When ZrPI (space group P3m1, #156) is calculated with DFT-LDA, the lowest q = 0 optical phonon frequency ν_opt (minus sign if imaginary) is 98.87 cm^-1.

When Ni2GaSb (space group Pmn21) is calculated with PET-OMat-S (machine-learned potential), the lowest q = 0 optical phonon frequency ν_opt (minus sign if imaginary) is 79.20 cm^-1.

We ran PET-OMAD-S (machine-learned potential) on YScInN3 (space group Imm2, #44) and found that its lowest q = 0 optical phonon frequency ν_opt (minus sign if imaginary) is 122.6 cm^-1.

When TaNbRu2 (space group P4/mmm) is calculated with PET-OMat-S (machine-learned potential), the lowest q = 0 optical phonon frequency ν_opt (minus sign if imaginary) is 107.3 cm^-1.

We ran PET-MAD-S 1.6 (machine-learned potential) on InGaAlP3 (space group Imm2, #44) and found that its lowest q = 0 optical phonon frequency ν_opt (minus sign if imaginary) is 76.57 cm^-1.

When RuFeCoSi (space group F-43m, #216) is calculated with DFT-LDA, the lowest q = 0 optical phonon frequency ν_opt (minus sign if imaginary) is 233.2 cm^-1.

We ran GGA-PBEsol on PtNiAl3 (space group P3m1) and found that its lowest q = 0 optical phonon frequency ν_opt (minus sign if imaginary) is 149.5 cm^-1.

We ran PET-OMat-S (machine-learned potential) on Ni3Sn2Bi2 (space group C2/m, #12) and found that its lowest q = 0 optical phonon frequency ν_opt (minus sign if imaginary) is 69.88 cm^-1.